Formula; Symmetry; Case; Functional; Remark; Result
BaYSe2F; P4/mmm; -3% biaxial strain in the (001) plane; PET-MAD-S 1.6 (machine-learned potential); -; "E(ε) − E(0) 24.51 meV/atom; average in-plane stress (tensile positive) -5.042 GPa"
SrCaTi2N4; P4mm; -; HSE06; without LO-TO splitting; maximum zone-center phonon frequency (no LO-TO splitting) 861 cm⁻¹